We ran HSE06 on MnP2S6 (C2/c) and found that its calculated band gap Eg is 3.01 eV.

When Cl8H2KTa (P-1) is calculated with HSE06, the calculated band gap Eg is 4.06 eV.

When Ba3Mn2O9Ru (R3m) is calculated with HSE06, the calculated band gap Eg is 1.80 eV.

When BaKO4Ta (I4mm) is calculated with r²SCAN, the calculated band gap Eg is 2.54 eV.

We ran r²SCAN on BaCaAg4 (P6/mmm) and found that its calculated band gap Eg is 0.00 eV.

We ran HSE06 on CaMg3(CO3)4 (R32) and found that its calculated band gap Eg is 7.03 eV.

When Br6Na2Os (P2_1/c) is calculated with r2SCAN+rVV10, the calculated band gap Eg is 0.46 eV.

When Hf4N2Rh (Cmcm) is calculated with r²SCAN, the calculated band gap Eg is 0.00 eV.

We ran HSE06 on KAgPdF6 (P312) and found that its calculated band gap Eg is 2.84 eV.

When MgNi2RuC (P4/mmm) is calculated with HSE06, the calculated band gap Eg is 0.00 eV.

When As3Ca2MgRh4 (P-4m2) is calculated with r²SCAN, the calculated band gap Eg is 0.00 eV.

We ran HSE06 on Cs3F6Pd (P4/mnc) and found that its calculated band gap Eg is 2.92 eV.